Calculations on C10H10I2CdN6O2 (P-1, triclinic) with rVV10 yield a bulk modulus K of 15 GPa.
With TPSS, we obtain for Ca2BiTaO6 (Fm-3m) a mean atomic volume of 15.4 A^3/atom.
With LDA+SOC, we obtain for the Au-Cu-Zn compound Au6Cu2Zn (Fmmm, orthorhombic) a calculated band gap of 0.00 eV.
With DFT-PBEsol, we obtain for the lanthanum yttrium aluminum oxide LaYAl2O6 (Imm2, orthorhombic) (remark: without LO-TO splitting) a maximum zone-center phonon frequency (no LO-TO splitting) of 750 1/cm.
With DFT-PBEsol, we obtain for the cobalt palladium nickel silicide CoPd2NiSi4 (Pm, monoclinic) (-2% (001) biaxial strain) a mean atomic volume of 12.8 A^3/atom.
With DFT-r2SCAN, we obtain for the Ba-Pd-Li-Ga compound BaPdLiGa (R3m, rhombohedral) a density of 5.408 g/cm^3, a mean NN distance of 2.732 Å, a lattice parameter along the a axis of 4.484 Å, a lattice constant c of 16.95 Å and a mean distance between the lithium site and the 6 closest atoms of 2.671 Å.
Calculations on the strontium calcium hafnium oxide SrCaHf2O6 (I-42m, tetragonal) with DFT-PBEsol yield a ΔEf of -3.48 eV/atom.
Calculations on the Rh-Li compound Rh7Li (Fm-3m, cubic) with GFN1-xTB (tight binding) (remark: without LO-TO splitting) yield a maximum zone-center phonon frequency (no LO-TO splitting) of 395 1/cm.
With DFT-r2SCAN, we obtain for ZnZrF6 (P-31c) a mean atomic volume of 13.6 A^3/atom.
Calculations on the titanium platinum sulfide TiPtS4 (P-3m1, trigonal) (lattice parameters set to SnPtS4 values) with HSE06+D3 yield a mean NN distance of 2.420 Å and a mean distance between the titanium site and the 6 closest atoms of 2.456 Å.
With DFT-PBEsol, we obtain for the bismuth vanadium selenide BiVSe4 (Pnna, orthorhombic) a ΔEf of -0.32 eV/atom.
Calculations on the Ru-Pd compound RuPd3 (Pm-3m, cubic) with LAK (remark: doubtful) yield an average vF of 3.314 10⁵ m/s.